Simulation summary

We ran harmonic transition-state theory on rev-vdW-DF2 on the reaction IrF6* → IrF5* + F* on Si-terminated IrSi(011) (axes b < a < c) precovered with 7.6 Cl per nm² (simulation cell of 1.57 nm² in the surface plane) (remark: this method missed its lab check on clean surfaces' barriers; the barrier may be too high, as the path starts above the reactants' lowest state; the layer rearranges into a higher form than its reference, and a lower one may exist; any barrier to entering the layer is left out; the saddle is mainly another motion than the bond's breaking; may be too fast, as any rise to the separated fragments isn't counted) and found that its log10 of the reaction probability per collision from the gas (300 °C, if the layer doesn't block it) is 0.0.
When a Ca–Ta defect pair (CaZr–TaZr) in baddeleyite (ZrO2) (net charge -1 e) is calculated with r2SCAN meta-GGA (remark: such values missed their lab check), the initial-state O 1s binding-energy shift from the perfect crystal (one atom 0.7 Å from the defect's centre) is 0.10 eV, the initial-state O 1s binding-energy shift from the perfect crystal (one atom 2.3 Å from the defect's centre) is 0.15 eV, the initial-state O 1s binding-energy shift from the perfect crystal (one atom 2.4 Å from the defect's centre) is 0.16 eV, the initial-state O 1s binding-energy shift from the perfect crystal (one atom 2.6 Å from the defect's centre) is -0.55 eV, the initial-state O 1s binding-energy shift from the perfect crystal (one atom 3.0 Å from the defect's centre, the 3rd highest in value of 3 sorts there) is -0.74 eV and the initial-state O 1s binding-energy shift from the perfect crystal (one atom 3.0 Å from the defect's centre, the 2nd highest in value of 3 sorts there) is -0.43 eV.
When Te on the Se site (TeSe) in cubic ZnSe (μ_i = μ_i(pure element) for every species) is calculated with r2SCAN with HSE06 band edges (remark: not checked against measurements), the formation energy with Fermi level in mid gap is 0.75 eV and the most stable charge with Fermi level in mid gap is 0.00 e.
We ran r2SCAN+rVV10 on fluorinated anatase TiO2(001), with 4.7 terminal F per nm², after replacing 2.3 O per nm² by 2 F each (1.28 nm² cell) (remark: a rebuilt layer, which a real surface needn't reach) and found that its mean Bader charge (added F bonded to 2 Ti) is -0.72 e and its mean F-Ti bond length (added F bonded to 2 Ti) is 1.993 Å.
We ran PBEsol on rescaled r2SCAN geometries on (111) cleavage with Ga replacing Si atoms at the fracture plane in CoSi2 [Fm-3m, cubic] (fluorite-type structure, 2.05 Ga per nm² (1 per 4 primitive surface cells), charge-neutral cell, cleaved between atomic planes 1.53 Å apart, Si-terminated on both sides) (remark: not checked against measurements) and found that its change in the relaxed work of separation per Ga atom (its segregation energy from the crystal to the new surface, negative if it embrittles) is -0.39 eV, its relative change in the relaxed work of separation (from the pure crystal's) is -3.7 % and its relaxed work of separation (both faces together) is 3.29 J/m².
We ran r2SCAN molecular dynamics on one impact of a neutral 15 eV Ar atom on clean TiN(100) surface (θ = 0°, impact point 0.1 Å from the topmost atom, N, trajectory 0.10 Å from top-level N and 0.10 Å from Ti lying 2.2 Å beneath the top, T = 0 K, at the instant of maximum force on the projectile) (remark: one trajectory, not a mean) and found that its force on the projectile is 16.2 eV/Å, its distance from the projectile to the nearest N atom is 1.78 Å, its depth of the projectile (below the host's highest atom, negative above it) is -1.02 Å and its kinetic energy of the projectile is 0.05 eV.
When a Si–H defect pair (Si_Hf–H_i) in hafnon (HfSiO4) (charge 0, spin 1/2, about C1 symmetry, nucleus: O with 1 Si at 1.61 Å and 1 Hf at 2.15 Å, 2.54 Å from the atom with the most spin) is calculated with HSE06 hybrid DFT (remark: this charge is never the stable one), the isotropic ¹⁷O hyperfine coupling a is -77.7 MHz, the axial ¹⁷O hyperfine coupling b (A∥ = a + 2b) is -7.78 MHz, the net spin on the atom (in its Voronoi cell) is 0.059 electrons, the net s spin on the atom (in its PAW sphere) is 0.009 electrons and the net p spin on the atom (in its PAW sphere) is 0.038 electrons.
We ran HSE06 hybrid DFT on a Ge dangling bond (backed by two Si and one Ge) near the interface of SiO2 on relaxed Si0.5Ge0.5(001) (0.9 Å into the Si0.5Ge0.5 from interface 1, total charge 0, reaction: Ge• + HCl → Ge-Cl + H) (remark: one path at one site in one model; the released atom ends up bonded, not free; an end point may not be fully relaxed; the path dips below its end; the products have a lower arrangement; not checked against measurements) and found that its energy of the final state relative to the neutral dangling bond alone and HCl in the gas is 0.76 eV.
When the 14 Ga atoms in amorphous In-Ga-Zn-O (In:Ga:Zn = 3:1:1) (pristine structure from quench run 5) is calculated with LAK on r2SCAN geometries (remark: such values missed their lab check; a learned potential made the glass), the mean size of the quadrupole coupling C_Q of ⁷¹Ga (over all) is 16.4 MHz, the mean size of the quadrupole coupling C_Q of ⁷¹Ga (over the 9 bonded to 4 O) is 18.9 MHz and the mean size of the quadrupole coupling C_Q of ⁷¹Ga (over the 4 bonded to 5 O) is 12.9 MHz.
When the band of the bend of CH bonded to two C and Hf (the 6th highest in wavenumber of 6 such; 3 modes per cell) at the reacting site after the step O-H* + (O)2Hf(C5H5)(NMe2)* → (O)3Hf(C5H5)* + HNMe2 (earlier: HfCp(NMe2)3 binds at O-H and loses NMe2 as HNMe2, then the grafted group loses NMe2 as HNMe2 to another O-H) on amorphous SiO2 with a surface OH density of 4.1 nm⁻² (lateral cell size 1.5 nm²) is calculated with rev-vdW-DF2 (remark: such values missed their lab check in r2SCAN+rVV10; one small patch, and a learned potential made the glass; the product may have lower forms), the harmonic wavenumber (intensity-weighted mean) is 809 cm-1.
When an O atom (bonded to 1 In and 3 Zn; 3.19 Å from the defect) at an O vacancy holding one H (charge -1; as H on metal; the missing O was bonded to 4 Zn; nearest metals Zn at 1.7 Å, Zn at 1.7 Å, Zn at 1.9 Å, Zn at 2.3 Å and Zn at 3.2 Å) in amorphous In-Zn-O with In:Zn = 1:2 is calculated with r2SCAN meta-GGA (remark: such values missed their lab check; a learned potential made the glass; it may ionize in a larger cell; metals trap two of the electrons, and in HSE06 such forms are almost never as stable as charge +1), the quadrupole coupling C_Q of ¹⁷O is -1.85 MHz and the field-gradient asymmetry η is 0.30.
When S on the C site (SC) in 3C-SiC (charge state +1, 1 unpaired electron, free-carrier scattering neglected, defect concentration 1 × 10²⁰ cm⁻³) is calculated with r2SCAN + T-matrix and Boltzmann transport (remark: this method missed its lab check on dopants that give free carriers; the defect's scattering is probably a little low; leaves out scattering by the defect's spin or reorientation; may not be converged in the phonon mesh; sensitive to a small gap between the defect's levels), the lattice thermal conductivity at 300 K (with only the defect's force-constant change) is 344 W/(m K).
When a single Pt adatom at an A step (with a square microfacet) of Co(0001) is calculated with r2SCAN+rVV10, the energy at the step's foot relative to the terrace is -1.011 eV.
We ran ωB97M-V/SMD//B3LYP-D4 on aqueous-phase Si–N bond scission by F⁻/NH4⁺ in the SiN_x model cluster Si(OH)F2-NHSiH3 (associative reaction path, 1 M etchant as a preformed complex, 3 added explicit waters) (remark: this method missed its lab check; ωB97M-V's Si-N barriers are far below those from measured etch rates) and found that its Gibbs energy barrier at 25 °C (largest rise from the reactants or any minimum reached first) is 48.6 kJ/mol and its log10 of the Eyring rate per bond in s⁻¹ (25 °C, 1 mol/L of preassociated etchant) is 4.3.
When one impact of a neutral 50 eV Ar atom on clean Mo(110) (incident angle 55° (0° = normal), undeflected path 1.28 Å from one Mo and 1.59 Å from a second, both in the top layer, sample at 0 K, depths referenced to the topmost host atom, negative outward) is calculated with r2SCAN molecular dynamics (remark: one trajectory, not a mean), the kinetic energy of the projectile (at 26 fs) is 47.54 eV, the kinetic energy of the projectile (at 30.4 fs) is 40.22 eV, the kinetic energy of the projectile (at 33.3 fs) is 35.51 eV, the kinetic energy of the projectile (at 44.8 fs) is 38.74 eV, the kinetic energy of the projectile (at 63.6 fs) is 40.96 eV and the kinetic energy of the projectile (at 86.5 fs) is 42.06 eV.
When Li impurity in RhAl [Pm-3m, cubic] (Δμ_i ≤ 0 and vacancy E_f ≥ 0 as the only bounds on the rich limits, no limits from other compounds) is calculated with r2SCAN meta-GGA (remark: this method missed its lab check; may not be converged with the cell's size; this route is in doubt), the equilibrium activation energy of diffusion by Al vacancies, from its most stable site (Rh-rich) is 2.49 eV and the equilibrium activation energy of diffusion by Al vacancies, from its most stable site (Al-rich) is 4.67 eV.
We ran HSE06 on r2SCAN geometries on an O atom (bonded to 3 In and 1 Ga; to 2 In and 1 Ga without the defect; 3.66 Å from the defect) at an O vacancy holding one H (charge -1; as H on metal; the missing O was bonded to 1 In and 2 Ga; nearest metals Ga at 2.0 Å, Ga at 2.2 Å, In at 2.3 Å, In at 2.8 Å and In at 3.5 Å) in amorphous In-Ga oxide (In:Ga = 1:1) (remark: such values missed their lab check; a learned potential made the glass; metals trap two of the electrons, and in HSE06 such forms are almost never as stable as charge +1; includes a lasting rearrangement of the glass) and found that its quadrupole coupling C_Q of ¹⁷O is 1.54 MHz.
We ran LAK on r2SCAN geometries on an In atom (bonded to 6 O at 2.12 to 2.50 Å) (the lower in coupling of 2 such) in amorphous In-Ga-Zn-O (In:Ga:Zn = 10:1:1) (pristine structure from quench run 6) (remark: such values missed their lab check, which had only other elements; a learned potential made the glass) and found that its quadrupole coupling C_Q of ¹¹⁵In is -241 MHz.
We ran r2SCAN meta-GGA on a Mg–H defect pair (Mg_C–H_i) in cubic diamond (C) (lowest formation energy configuration for each q) (remark: the spin is unsure) and found that its relaxation volume (charge +1, Fermi level at the valence band top) is 13.3 Å³, its relaxation volume (charge +1, Fermi level at the conduction band bottom) is 14.1 Å³, its slope of the formation energy with tensile biaxial strain in the (001) plane (charge +1, Fermi level at the valence band top) is -668 meV/%, its slope of the formation energy with tensile strain under uniaxial stress along [110] (charge +1, Fermi level at the valence band top, minimum over orientations) is -358 meV/% and its slope of the formation energy with tensile strain under uniaxial stress along [110] (charge +1, Fermi level at the valence band top, maximum over orientations) is -301 meV/%.
When randomly located aluminum vacancy defects (V_Al) in Ni3Al [Pm-3m, cubic] (2.9 per 100 lattice sites, i.e. 12% of the Al sublattice, ferromagnetic initialization, static lattice, directionally averaged) is calculated with PBEsol + Kubo-Greenwood (remark: the extrapolation to zero broadening is over 20% unsure; may be somewhat high, as the method gives the perfect crystal a resistivity too; spin-orbit coupling, which is left out, would probably raise it; any ferromagnetism of this host is weak, and may not be real), the residual resistivity of one spin channel alone (spin parallel to the starting moments) is 42 μΩ cm and the residual resistivity of one spin channel alone (spin antiparallel to the starting moments) is 38 μΩ cm.
When a C atom (bonded to O and 3 C; one of 4 alike) of intact adsorbed Hf(OtBu)4 on clean Ru(0001) (adsorbed at an areal density of 0.63/nm²) is calculated with RPBE ΔSCF on r2SCAN+rVV10 geometries (remark: its lab check passed, but had no case like this), the core-level C 1s binding energy (from the Fermi level, calibrated to one measured line) is 286.45 eV.
When an O atom (bonded to 1 Ga and 3 Zn; 2.47 Å from the defect) at an O vacancy holding one H (charge -1; as H on metal; the missing O was bonded to 1 Ga and 2 Zn; nearest metals Zn at 1.6 Å, Ga at 1.6 Å, Zn at 2.6 Å, Zn at 2.7 Å and Zn at 3.4 Å) in amorphous In-Ga-Zn oxide (In:Ga:Zn = 2:1:1) is calculated with r2SCAN meta-GGA (remark: not checked against measurements; a learned potential made the glass; it may ionize in a larger cell; metals trap two of the electrons, and in HSE06 such forms are almost never as stable as charge +1; without the cell's charged background, about 0.2 eV higher per unit of positive charge; with the core hole its sign may differ), the initial-state O 1s binding-energy shift (relative to its element's mean in the defect-free film) is -0.32 eV and the initial-state O 1s binding-energy shift (relative to the same atom without the defect) is -0.20 eV.
When a Sb–Si defect pair (Sb_Si–Si_i) in diamond cubic Si (magnetic moment 0 μB in charge state +1 and 1 μB in charge state 0, metastable configuration in charge states +1 and 0) is calculated with HISS (remark: such values missed their lab check), the emission width at 0 K (electron capture at charge +1) is 0.09 eV and the emission width at 0 K (hole capture at charge 0) is 0.10 eV.
We ran r2SCAN meta-GGA on an O atom (bonded to 2 In and 2 Zn; to 2 In and 1 Zn without the defect; 2.51 Å from the defect) at an O vacancy holding two H (charge 0; as two H on metals; the missing O was bonded to 2 In and 2 Zn; nearest metals In at 2.1 Å, Zn at 2.3 Å, In at 2.4 Å, Zn at 2.6 Å and Zn at 3.7 Å) in amorphous In-Ga-Zn-O (In:Ga:Zn = 5:1:3) (remark: such values missed their lab check; a learned potential made the glass) and found that its quadrupole coupling C_Q of ¹⁷O is 2.43 MHz and its field-gradient asymmetry η is 0.57.